transition-state theory on RPBE//r2SCAN+rVV10 gives the reaction Ga (adatom) + In (top layer) → Ga (top layer) + In (adatom) (an adatom's exchange into the top layer) on InN(10-10) clean surface (cell cross-section 1.61 nm² parallel to the surface) (remark: not checked against measurements) a log10 of the rate constant in s⁻¹ at 400 °C of 3.2, a log10 of the rate constant in s⁻¹ at 550 °C of 4.8 and a log10 of the rate constant in s⁻¹ at 700 °C of 5.9.
DD-RSH-CAM gives Mn incorporated on the Zr sublattice in t-ZrO$_{2}$ (remark: this method missed its lab check on levels) a spectral width of the emission at room temperature (e⁻ capture, initial q = -1) of 0.93 eV.